Calculated properties

[r²SCAN+rVV10] In15CmTe8Se16 [Cm, monoclinic]: volume per atom = 34 Å³/atom